Calculated properties

rutile SnO2 (P42/mnm), Mn on Sn's site, charge -1, spin 2, about C2h symmetry, nucleus: Mn with 6 O at 1.95 to 2.12 Å, part of the defect and with the most spin by PBEsol on HSE06 geometries (remark: transition-metal guests' couplings missed their lab check; the orbital term is left out, and may be large) -> A_iso(⁵⁵Mn) -124 MHz, axial hyperfine constant b(⁵⁵Mn) (A∥ = A_iso + 2b) -25.6 MHz
SiO2 on the polar faces of GaN, Si atom (bonded to 3 O at 1.58 to 1.60 Å and 1 F at 1.68 Å; bonded to the added F; 2.0 Å into the amorphous SiO2 from the interface at the Ga face (0001) of GaN) at an O vacancy with added F (charge 0; spin moment 1 μB; 1.0 Å into the amorphous SiO2 from the interface at the Ga face (0001) of GaN) in a stack by PBEsol ΔSCF on HSE06 geometries (remark: atoms' shifts narrowly missed their lab check; one small model of the interface; the frozen core made Si's shifts 12% too large in test molecules) -> Si 2p initial-state shift with respect to the average binding energy in the interior of the amorphous SiO2 without the defect 0.44 eV, screening contribution to the Si 2p binding-energy shift with respect to the average inside the a-SiO2 without the defect -0.28 eV
amorphous Al2O3 with 7.2 OH per nm², surface Al atom (bonded to 5 O, and to S of the adsorbate; 2.0 Å below the adsorbate-free surface's top heavy atom) beside intact adsorbed HexSH, coverage 0.45 per nm² by HSE06 ΔSCF on r2SCAN+rVV10 geometries (remark: its lab check passed, but had no case like this; one small patch, and a learned potential made the glass; the surface is metastable, as it has a lower form; its calibration, in a metal, may not carry over) -> EB(Al 2p3/2) (adsorbate-free surface E_vac = 0, calibrated to one experimental line) 79.72 eV
wurtzite GaN (P63mc), B on Ga's site next to Mn on Ga's site, charge -1, C1 symmetry, local vibrational mode: the highest of 7, mainly a stretch of N-B by RPBE at r2SCAN's lattice -> mode frequency (harmonic) 815 cm⁻¹
hydroxylated (-111) surface of monoclinic HfO2 with 2.3 terminal and 2.3 bridging OH groups per nm², intact adsorbed SO2, coverage 0.76 × 10¹⁴ cm⁻² by r2SCAN on r2SCAN+rVV10 geometries -> change in vacuum level on adsorption (after minus before) 0.22 eV
atomic Br adsorbed on Al-terminated Al3Ta(110) precovered with 6.5 Al per nm², 1.4 nm² cell by optB88-vdW//rev-vdW-DF2 (remark: the same calculation in rev-vdW-DF2 missed its lab check on clean surfaces) -> ΔE_ads (negative for stable adsorption) -3.35 eV, ΔΔE_ads vs. clean surface (positive = weaker binding) 0.08 eV
reaction WOF4(g) + 3/2 N2H4(g) → W(s) + 3/2 N2(g) + H2O(g) + 4 HF(g) by optB88-vdW//rev-vdW-DF2 (remark: this method missed its lab check, putting depositions too far uphill) -> electronic reaction energy ΔEr 2.01 eV, Gibbs reaction energy at 200 °C, all gases at 1 bar each -0.92 eV, Gibbs reaction energy at 300 °C, all gases at 1 bar each -1.46 eV, Gibbs reaction energy at 400 °C, all gases at 1 bar each -2.01 eV
GaN:Hf (P63mc, [Hf] = 1.2×10²¹ cm⁻³, 2.78% of Ga sites), periodically doped with neutral impurities, r2SCAN cell parameters from before doping, excluding SOC by HSE06 on r2SCAN geometries (remark: not checked against measurements) -> Fermi level relative to the conduction band minimum 1.337 eV